Computed values

Calculations on Ba$_{2}$CdTe$_{3}$ (space group Pnma, orthorhombic) with r2SCAN+rVV10 yield a density of 5.70 g/cm³, an energy above competing phases of -7 meV/atom and a cohesive energy of 3.80 eV/atom.

Calculations on the Hf (411) surface (space group Im$\bar{3}$m, cubic) with DFT-r2SCAN (remark: perhaps lowered by a distortion) yield a surface energy of 1.67 J/m².

Calculations on Na$_{2}$ZnSiO$_{4}$ (space group Pc, monoclinic) with r2SCAN+rVV10 yield a density of 3.43 g/cm³, an energy above competing phases of -18 meV/atom and a cohesive energy of 4.89 eV/atom. Experiment gives Na2ZnSiO4 (Pc) a density of 3.4 g/cm³ (single crystal).

With r2SCAN+rVV10, we obtain for SnGe$_{7}$Te$_{8}$ (space group R3m, rhombohedral) (remark: without LO-TO splitting) a highest zone-center phonon of 181 cm⁻¹.

Calculations on Rb$_{2}$Zn$_{5}$As$_{4}$ (space group Cmcm, orthorhombic) with r2SCAN+rVV10 yield a lattice thermal conductivity in its best direction at 300 K by the Boltzmann equation in r2SCAN of 1.88 W/(m K).

With the Bethe-Salpeter equation for an X-ray absorption spectrum (on r2SCAN's bands), we obtain for N2O (space group Pnma) (remark: at one of N's 2 sites) a cross-section at the first peak of the N K edge by the Bethe-Salpeter equation of 12.74 Mb.

With DFT-HSE06, we obtain for Ga$_{5}$As$_{3}$Te$_{3}$ (space group Cm, monoclinic) a calculated band gap of 0.31 eV.

Calculations on LiZn$_{2}$GaSe$_{4}$ (space group I$\bar{4}$2m, tetragonal) with DFT-r2SCAN yield a magnetic moment of 0.00 μB per atom.